Computed values

Calculations on the (011) surface of NbK3S4 (Pnma) (top layer S, then KS, from the bulk band edges) with HSE06 yield an electron affinity χ of 2.6 eV. With r²SCAN+rVV10 with HSE06 band edges, we obtain for a mercury vacancy (V_Hg) in ordered Mg0.25Hg0.25Zn0.5Se (I-42m) (in the growth that favours it most) (remark: further charges may be stable) a charge-state +2 formation energy (EF at the VB maximum) of 1.62 eV, a charge-state 0 formation energy (EF at the VB maximum) of 2.33 eV, a charge-state -1 formation energy (EF at the VB maximum) of 2.53 eV and a charge-state -2 formation energy (EF at the VB maximum) of 3.57 eV.